DFT results

r²SCAN-D4//ωB97X-D3(BJ) gives the gas-phase dissociation Co(SiCl3)(CO)3 → Co(SiCl3)(CO)2 + CO (remark: not checked against measurements; the double hybrid and the other functionals disagree; a ground state's spin is unsure) a BDE at 0 K of 2.09 eV. HISS predicts that a Co interstitial defect (Co(i)) in Si (net magnetization 2 μB (q = +1), 1 μB (q = 0)) (remark: the spin is unsure; a lower electronic state was found; one charge would lose its carrier to a band; such barriers missed their lab check, and real ones can be far lower) has a classical e⁻ capture barrier (CCD curve crossing, q_initial = +1) of 0.10 eV. ωB97X-D3(BJ) predicts that gaseous SiCl2(OSiMe3)⁻ (singlet, anion of: dichloro(trimethylsiloxo)silicon) has a minimum center–ligand bond length r(Si–Cl) of 2.235 Å, a center-to-ligand d_max(Si–Cl) of 2.251 Å, a Si–O distance (center to ligand) of 1.683 Å, a Cl-Si-Cl angle (at the central atom) of 96 degrees and a Cl-Si-O angle (at the central atom) of 98 degrees. RPBE//rev-vdW-DF2 predicts that NH2 on CH2CHCH2-precovered Rh(111) (3.0 CH2CHCH2/nm²) (slab area 1.01 × 10⁻¹⁴ cm² per cell) (remark: the same calculation in rev-vdW-DF2 missed its lab check on clean surfaces) has an energy of formation from NH3(g) and H2(g) of 0.50 eV and an adsorption energy penalty vs. the clean surface (positive = weaker binding) of 0.42 eV.